BaAt2·2H2O in C2/c by r2SCAN => ΔE_hull 0.0 meV/atom, density ρ 5.47 g/cc, formation enthalpy with spin-orbit coupling -1.286 eV/atom
Rh2Ir intermetallic in Immm by r2SCAN => number of 4d electrons per rhodium atom in filled states 8.1, rhodium 4d band centre (filled states only, Fermi level at zero) -3.29 eV, number of 5d electrons per iridium atom in filled states 7.8, iridium 5d band centre (filled states only, Fermi level at zero) -3.77 eV
ThCd3 intermetallic in P6_3/mmc by r2SCAN => imaginary part of the dielectric constant due to interband transitions at 3 eV 8.3, imaginary part of the dielectric constant due to interband transitions at 5 eV 10
strontium hafnium titanium oxide (Sr3HfTi2O9) in P-3m1 by r2SCAN => enthalpy of formation -3.50 eV/atom
barium copper germanide (BaCu4Ge2) in Cmmm by r2SCAN => resistivity–mean free path product along the worst axis 17.0 ×10⁻¹⁶ Ω m²
rubidium calcium uranium chloride (RbCaUCl6) in P-31c by r2SCAN+U => mean atoms-in-molecules (AIM) charge on Rb 0.90 e, mean atoms-in-molecules (AIM) charge on Ca 1.60 e, mean atoms-in-molecules (AIM) charge on U 2.14 e, mean atoms-in-molecules (AIM) charge on Cl -0.77 e
Y8ZnAl2 intermetallic in C2/m by r2SCAN => bulk modulus under hydrostatic loading 46.1 GPa
SrMg2PtSn intermetallic in I4mm, 119Sn Mössbauer spectrum by r2SCAN => Sn IS vs. CaSnO3 or SnO2 1.95 mm/s, Sn Mössbauer ΔEQ -0.49 mm/s, Vzz at the Sn nucleus 5.89 ×10²¹ V/m², electric field gradient asymmetry η at the tin nucleus 0.00
potassium scandium protactinium selenide (K2Sc2PaSe6) in C2/m by r2SCAN+rVV10 shifted to the HSE06 gap => index of refraction at 589 nm for light polarized perpendicular to the ab-plane 2.20, refractive index for 589 nm light polarised parallel to the b-axis 2.46, index of refraction for a-polarized light (589 nm) 2.46
FePt5P in P4/mmm by r2SCAN => magnetic moment 0.00 Bohr magnetons per atom
Tl4As in P4/nbm by r2SCAN+rVV10 => mean atoms-in-molecules (AIM) charge on Tl 0.17 e, mean atoms-in-molecules (AIM) charge on As -0.69 e
cesium antimonide (CsSb2) in C2/m by r2SCAN+rVV10 => dNN(Sb–Sb) 2.83 Å, Cs–Sb nearest-neighbor distance 3.93 Å